zinc-blende ZnSe, point defect Au_{Zn}, in its lowest form at each charge | r²SCAN (remark: not checked against measurements) | triply degenerate eigenvalue of the elastic dipole tensor (q = -1, EF = Ev, > 0 for dilatation of the crystal) 2.3 eV
zinc-blende GaP [F-43m], interstitial vanadium (V, which isn't a vacancy), in the lowest form on its migration path | GGA-PBEsol (remark: not checked against measurements) | principal value of the isotropic elastic dipole tensor, P, for q = 0 (positive = expansive) 3.8 eV